When Mg<sub>3</sub>W<sub>2</sub>N<sub>6</sub> in I4/mmm, tetragonal is calculated with DFT (r2SCAN), the calculated band gap is 0.0 eV. We ran DFT (LDA) on Pb<sub>4</sub>STe<sub>3</sub> in R-3m, rhombohedral and found that its calculated band gap is 0.4 eV. When In<sub>5</sub>AlN<sub>6</sub> in P3m1, trigonal is calculated with HISS, the calculated band gap is 1.9 eV. We ran hybrid DFT (HSE06) on HfAuGa in F-43m, cubic and found that its calculated band gap is 0.8 eV. When MgScNO in P4/mmm, tetragonal is calculated with WC, the calculated band gap is 0.8 eV. When CoRu7 in Fm-3m is calculated with hybrid DFT (HSE06), the calculated band gap is 0.0 eV. When Zn8SeTe7 in P3m1 (-1% biaxial strain in the (10-10) plane) is calculated with hybrid DFT (HSE06), the calculated band gap is 1.6 eV. We ran DFT (PBEsol) on Ga<sub>2</sub>Al<sub>2</sub>PSb<sub>2</sub>As in C2, monoclinic and found that its calculated band gap is 0.8 eV. When LaSeCl in Pmmn, orthorhombic is calculated with r2SCAN-L, the calculated band gap is 2.5 eV. When titanium orthosilicate in I-4, tetragonal (biaxial ε<sub>∥</sub> = +3%, (001) plane) is calculated with PBEsol+DMFT, the calculated band gap is 5.4 eV. When MoNiGa in P-62m, hexagonal is calculated with DFT (r2SCAN), the calculated band gap is 0.0 eV. We ran r2SCAN+D3(BJ) on InAlGa2TeSe3 in Cm (-0.8% biaxial strain in the (100) plane) and found that its calculated band gap is 1.2 eV. When InGaAl4P6 (indium gallium aluminum phosphide) in #156 is calculated with revPBE0, the calculated band gap is 2.5 eV. When CrCdAlF<sub>6</sub> in P312, trigonal is calculated with DD-RSH-CAM, the calculated band gap is 5.3 eV. We ran DFT (LDA) on Al<sub>5</sub>P<sub>3</sub>As<sub>2</sub> in Imm2, orthorhombic and found that its calculated band gap is 1.2 eV. When Be<sub>3</sub>Zn<sub>3</sub>S<sub>5</sub>Se in P3m1, trigonal (biaxial ε<sub>∥</sub> = -1%, (0001) plane) is calculated with hybrid DFT (HSE06), the calculated band gap is 2.9 eV.